{"formula": "NbNi₈", "sg": "#139", "xc": "r²SCAN", "magnetization M [μ_B/atom]": 0.28}
{"formula": "CoV", "sg": "Pm-3m", "case": "(110) surface, 8.1 Å film", "xc": "r²SCAN", "remark": "doubtful", "magnetization M [μ_B/atom]": 0.36}